Computed values

1. dried non-crystalline SiO2 with strained, surface-exposed Si and free OH at an areal density of 1.4 nm⁻², surface Si atom (bonded to 4 O; 2.3 Å below the adsorbate-free surface's top heavy atom) beside intact adsorbed TaCl5, coverage 0.69 per nm²: r2SCAN on r2SCAN+rVV10 geometries (remark: one small patch, and a learned potential made the glass; the surface is metastable, as it has a lower form; at best metastable, as a reacted form is lower; a bond of the surface opens) Bader charge of Si (ground state) 3.20 e, Bader charge of Si (with the core hole, counting its charge) 3.38 e